Task: estimate the r²SCAN result for CdZnSn₄O₁₀ (space group Amm2).
Answer: electron effective mass 0.23 electron masses

Q: What does GGA-PBEsol give for GeZn2O3 (space group P63mc)?
A: The electron effective mass is 0.27 electron masses.